DFT results

We ran HSE06 on the (001) surface of Mn-Pt-Cu compound MnPt3Cu in #63 (5.8 Å thick layer) (remark: not the ground state) and found that its work function φ is 4.85 eV.